Within the bands' velocities (r2SCAN, with PBEsol's spin-orbit correction), ScTe2 in P-3m1 (spin-orbit: if heavy) is found to have a r2SCAN plasma energy including any spin-orbit correction of 3.56 eV. NbSn in P6/mmm (spin-orbit: if heavy) was studied in the bands' velocities (r2SCAN, with PBEsol's spin-orbit correction), where its r2SCAN plasma energy including any spin-orbit correction equals 3.21 eV. Hf2CN in I4_1/amd (spin-orbit: if heavy) was studied in the bands' velocities (r2SCAN, with PBEsol's spin-orbit correction), where its r2SCAN plasma energy including any spin-orbit correction equals 6.27 eV. Hf3SnN in Cmcm (spin-orbit: if heavy) was studied in the bands' velocities (r2SCAN, with PBEsol's spin-orbit correction), where its r2SCAN plasma energy including any spin-orbit correction equals 3.16 eV. Within the bands' velocities (r2SCAN, with PBEsol's spin-orbit correction), K2Ba6Pt3 in P-3m1 (spin-orbit: if heavy) is found to have a r2SCAN plasma energy including any spin-orbit correction of 2.48 eV. La3SnO in Pm-3m was studied in the bands' velocities (r2SCAN, with PBEsol's spin-orbit correction), where its r2SCAN plasma energy including any spin-orbit correction equals 4.67 eV. Within the bands' velocities (r2SCAN, with PBEsol's spin-orbit correction), LaInBiSb in C2/m (spin-orbit: if heavy) is found to have a r2SCAN plasma energy including any spin-orbit correction of 3.11 eV. Hf4B2N3 in P-3m1 (spin-orbit: if heavy) was studied in the bands' velocities (r2SCAN, with PBEsol's spin-orbit correction), where its r2SCAN plasma energy including any spin-orbit correction equals 6.26 eV.